amorphous InGaZnO4 (cooled at 270 K/ps), O atom (bonded to 3 In and 1 Ga at 1.95 to 2.29 Å), defect-free, quenched sample 3 by r2SCAN (remark: such values missed their lab check; a learned potential made the glass) → ¹⁷O quadrupole coupling C_Q (eQV_zz/h) -2.49 MHz, EFG asymmetry parameter η 0.68